When Mo(PhMe)2 adsorbed on Mo(110) precovered with 9.1 CO per nm² (lateral cell area: 1.75 nm²) is calculated with rev-vdW-DF2, the shortest H–Mo bond length between adsorbate and surface is 2.10 Å, the shortest C–Mo bond length between adsorbate and surface is 2.26 Å, the C–H bond distance in the adsorbate is 1.15 Å, the maximum Mo–C bond distance in the adsorbate is 2.34 Å and the longest C-C bond length in the adsorbate is 1.50 Å.